Simulation summary

With HSE06 ΔSCF on r2SCAN geometries, we obtain for an O atom (neighbours Ga at 1.81 Å (which has 4 O), Ga at 1.83 Å (4 O), Ga at 2.04 Å (4 O); 2.42 Å from the defect) at an O vacancy holding two H (charge 0; as two H on metals; the missing O was bonded to 1 In and 2 Ga; nearest metals Ga at 2.0 Å, Ga at 2.2 Å, In at 2.3 Å, Ga at 2.8 Å and Ga at 3.5 Å) in amorphous In-Ga-O with In:Ga = 1:2 (remark: not checked against measurements; a learned potential made the glass) an O 1s XPS binding energy shift vs. the mean over O atoms in the defect-free film of 0.06 eV.

Calculations on an O atom (bonded to 2 Si at 1.61 to 1.62 Å with an angle of 152°; 3.0 Å from the defect's centre; 2.4 Å into the amorphous SiO2 from the Si0.75Ge0.25/SiO2 interface at the channel's upper face) at a Si dangling bond (backed by one Ge, one O and one Si) with added S (charge -1; 0.2 Å into the Si0.75Ge0.25 from the Si0.75Ge0.25/SiO2 interface at the channel's upper face) in a stack of HfO₂/SiO₂ on (001) Si₀.₇₅Ge₀.₂₅ coherently strained to silicon with PBEsol ΔSCF on HSE06 geometries (remark: atoms' shifts narrowly missed their lab check; one small model of the interface; the alloy is an ordered stand-in) yield an EB(O 1s) − mean EB(O 1s, interior of defect-free a-SiO₂ on the upper channel face) of -0.48 eV, an initial-state component of the O 1s BE shift with respect to the mean line in the undefected amorphous SiO₂ on the channel's upper face of -0.35 eV and a final-state part of the O 1s CLS referenced to the defect-free amorphous SiO₂ mean line on the channel's upper face of -0.13 eV.